ωB97M-V//ωB97X-D3(BJ) predicts that gaseous Cr(CO)3(N2) (name: tricarbonyl(dinitrogen)chromium) (remark: not checked against measurements) has an adiabatic ionization energy of 5.89 eV.
r2SCAN-D4/SMD//B3LYP-D4 with 12 explicit outer waters gives the displacement of 2 H₂O from aqueous [Pt(C₃H₂O₄)(H₂O)₂] by C₃H₂O₄²⁻ to form [Pt(C₃H₂O₄)₂]²⁻ (ligand, in any protonation state: malonate) (remark: the same calculation in ωB97M-V/SMD missed its lab check; the method's mean absolute error on like measurements is 2.9 log units) a log10 of the binding constant at 25 °C of 5.8.